DFT results

monoclinic C$_{18}$H$_{17}$N$_{3}$O (space group P2$_{1}$/m) / r2SCAN+rVV10 / minimum H–N interatomic distance 1.02 Å / minimum C–H interatomic distance 1.08 Å / minimum C–O interatomic distance 1.24 Å / minimum C–N interatomic distance 1.33 Å
rhombohedral CaCuF$_{6}$ (space group R$\bar{3}$m) / DFT (r2SCAN) / minimum Cu–F interatomic distance 1.82 Å / minimum Ca–F interatomic distance 2.50 Å
monoclinic Ge$_{2}$VBr$_{6}$ (space group C2/m) / r2SCAN+U+rVV10 / minimum V–Br interatomic distance 2.65 Å / minimum Ge–Br interatomic distance 2.74 Å
monoclinic Ta$_{5}$Nb$_{4}$Pd$_{2}$ (space group C2/m) / DFT (r2SCAN) / minimum Ta–Pd interatomic distance 2.74 Å / minimum Ta–Nb interatomic distance 2.80 Å / minimum Ta–Ta interatomic distance 2.81 Å
tetragonal Sc$_{6}$GaAl$_{2}$ (space group P4$_{2}$/mnm) / DFT (r2SCAN) / minimum Sc–Ga interatomic distance 2.83 Å / minimum Sc–Al interatomic distance 2.93 Å
cubic PdSi$_{64}$ (space group P$\bar{4}$3m) / DFT (r2SCAN) / minimum Si–Si interatomic distance 2.33 Å / minimum Pd–Si interatomic distance 2.46 Å
orthorhombic CuScSnSeS$_{2}$ (space group Cmcm) / DFT (r2SCAN) / minimum Cu–S interatomic distance 2.27 Å / minimum Cu–Se interatomic distance 2.46 Å / minimum Sc–S interatomic distance 2.62 Å / minimum Sn–S interatomic distance 2.98 Å
orthorhombic NiIn$_{3}$ (space group Pnma) / DFT (r2SCAN) / minimum Ni–In interatomic distance 2.68 Å
cubic Sc$_{2}$IrPt (space group Fm$\bar{3}$m) / DFT (r2SCAN) / minimum Sc–Ir interatomic distance 2.81 Å / minimum Sc–Pt interatomic distance 2.81 Å
orthorhombic Sr$_{3}$Se$_{2}$S (space group Immm) / r2SCAN+rVV10 / minimum Sr–S interatomic distance 3.03 Å / minimum Sr–Se interatomic distance 3.09 Å
tetragonal LaYSi (space group I4/mmm) / DFT (r2SCAN) / minimum Y–Si interatomic distance 3.07 Å / minimum La–Si interatomic distance 3.23 Å
monoclinic La$_{2}$Ge$_{2}$Si (space group C2/m) / DFT (r2SCAN) / minimum Ge–Si interatomic distance 2.41 Å / minimum La–Ge interatomic distance 3.08 Å